the reaction AlHCl* → AlH* + Cl* on W(110) was studied in optB88-vdW//rev-vdW-DF2 (remark: this method puts whole depositions too far uphill), where its reaction energy E_rxn, non-interacting separate adsorbates equals 0.11 eV.